Calculated properties

| compound | space group | system | functional | remark | result |
|---|---|---|---|---|---|
| monoclinic Ni2Pt3Ru5 | No. 10 | - | PBE | - | density of electronic states g(E) within roughly 0.2 eV on either side of the Fermi level 1.365 states/eV per atom |
| rhombohedral NbHfCSn | No. 160 | at 1 gigapascals | PBEsol | - | density of electronic states g(E) within roughly 0.2 eV on either side of the Fermi level 0.525 states/eV per atom; mean carrier speed at the Fermi energy 2.786 10⁵ m/s |
| B19 MoIr | Pmma | - | PBEsol | - | density of electronic states g(E) within roughly 0.2 eV on either side of the Fermi level 0.661 states/eV per atom; mean carrier speed at the Fermi energy 5.543 10⁵ m/s; polarization-averaged intraband plasma energy 6.948 eV; (ρλ)_avg over directions 6.709 10⁻¹⁶ Ω m² |
| IrPtSi2 | Pmn21 | - | PBEsol | - | density of electronic states g(E) within roughly 0.2 eV on either side of the Fermi level 0.135 states/eV per atom |
| hexagonal Sn2CoLi6 | No. 189 | lattice fixed to that of Li6CoBi2 | LDA | doubtful | density of electronic states g(E) within roughly 0.2 eV on either side of the Fermi level 0.827 states/eV per atom |
| orthorhombic NbTaC2 | No. 25 | - | SCAN | - | density of electronic states g(E) within roughly 0.2 eV on either side of the Fermi level 0.777 states/eV per atom; mean carrier speed at the Fermi energy 3.628 10⁵ m/s |
| hexagonal ZrHfN2 | No. 187 | - | PBEsol | - | density of electronic states g(E) within roughly 0.2 eV on either side of the Fermi level 0.258 states/eV per atom; mean carrier speed at the Fermi energy 4.799 10⁵ m/s |
| rock-salt LaS | No. 225 | - | PBE | - | density of electronic states g(E) within roughly 0.2 eV on either side of the Fermi level 0.588 states/eV per atom; mean carrier speed at the Fermi energy 6.774 10⁵ m/s |
| tetragonal W6Ta | No. 139 | +1.5% biaxial strain parallel to (001), zero out-of-plane strain | WC | doubtful | density of electronic states g(E) within roughly 0.2 eV on either side of the Fermi level 0.361 states/eV per atom |
| orthorhombic InSbTeSe | No. 46 | lattice fixed to that of InGaTeSe | LDA | - | density of electronic states g(E) within roughly 0.2 eV on either side of the Fermi level 0.455 states/eV per atom |
| Sr2ZrRuO6 | P4/mmm | - | LDA | - | density of electronic states g(E) within roughly 0.2 eV on either side of the Fermi level 0.450 states/eV per atom; largest atomic spin magnetic moment 0.000 Bohr magnetons |
| rhombohedral Fe2V3Nb3 | No. 160 | lattice fixed to that of Nb3V3Ru2 | vdW-DF-cx | - | density of electronic states g(E) within roughly 0.2 eV on either side of the Fermi level 0.900 states/eV per atom |
| rhombohedral TlCuO2 | No. 166 | - | r²SCAN | doubtful | density of electronic states g(E) within roughly 0.2 eV on either side of the Fermi level 0.208 states/eV per atom |
| trigonal Al2GaCaAs | No. 156 | uniaxial strain ∥ [0001]: -3% | revTPSS | - | density of electronic states g(E) within roughly 0.2 eV on either side of the Fermi level 0.231 states/eV per atom |
| monoclinic Ti3ZrSi4 | No. 6 | +0.5% isotropic strain within the (001) plane | r²SCAN | - | density of electronic states g(E) within roughly 0.2 eV on either side of the Fermi level 0.280 states/eV per atom; strain energy 0.554 meV per atom; average in-plane normal stress (+ tensile, − compressive) 1.411 GPa |
| CuSe | - | sheet | PBE | - | density of electronic states g(E) within roughly 0.2 eV on either side of the Fermi level 0.757 states/eV per atom |